Within r²SCAN, an O atom (bonded to 2 Ga and 1 Zn; 2.92 Å from the defect) at an O vacancy holding two H (charge 0; as two H on metals; the missing O was bonded to 2 Ga and 1 Zn; nearest metals Ga at 1.7 Å, Ga at 1.9 Å, Zn at 2.0 Å, Zn at 3.8 Å and In at 3.9 Å) in amorphous InGaZnO4 (remark: not checked against measurements; a learned potential made the glass; with the core hole its sign may differ) is found to have an initial-state O 1s binding-energy shift (relative to its element's mean in the defect-free film) of 0.28 eV and an initial-state O 1s binding-energy shift (relative to the same atom without the defect) of -0.03 eV.